DFT results

ZrWO$_{5}$ (No. 62)
functional: r²SCAN+rVV10
volume: 19.3 Å³ per atom

Ca$_{4}$Mg$_{3}$FeSi$_{8}$O$_{24}$ (No. 1)
functional: r²SCAN+U
volume: 11.1 Å³ per atom

Mg$_{3}$SnP$_{2}$Se$_{2}$ (No. 123)
functional: r²SCAN+rVV10
volume: 20.3 Å³ per atom

Hf$_{2}$Mn$_{2}$CoGa (No. 12)
functional: r2SCAN
volume: 15.2 Å³ per atom

RbScCl3 (P63/mmc)
functional: HSEsol
volume: 26.4 Å³ per atom

TiMn$_{3}$RuP$_{4}$ (No. 2)
functional: r²SCAN+rVV10
volume: 12.9 Å³ per atom

Zn3InBi3 (P-1)
functional: r²SCAN+rVV10
volume: 25.4 Å³ per atom

Ga2SbAs3 (P3m1)
functional: r²SCAN+rVV10
volume: 23.6 Å³ per atom